{"compound": "spinel SnGe₂N₄", "method": "DFT (r2SCAN)", "crystal density [g/cc]": 6.881, "average nearest-neighbor distance [Å]": 2.021, "lattice parameter a [Å]": 8.517, "average distance d_avg from Ge to the 4 nearest atoms [Å]": 2.015, "average distance d_avg from Sn to the 4 nearest atoms [Å]": 2.055}
{"compound": "tetragonal Zn₂SrGe₂", "space_group": "P4/nmm, tetragonal", "method": "PET-OMat-S (machine-learned potential)", "volume per atom [Å³/atom]": 20.9}
{"compound": "Ba4AsSe2Cl", "space_group": "P2/m", "system": "Te substituting for As, 1 in 4", "method": "DFT (LDA)", "calculated largest Eg near the Fermi energy [eV]": 0.771, "calculated electronic gap between occupied and empty levels [eV]": 0.000}
{"compound": "tetragonal AlPu₃", "space_group": "P4mm, tetragonal", "method": "SOGGA", "DOS within ~0.4 eV of EF [states/eV per atom]": 2.461, "largest local magnetic moment (spin contribution) [Bohr magnetons]": 3.905}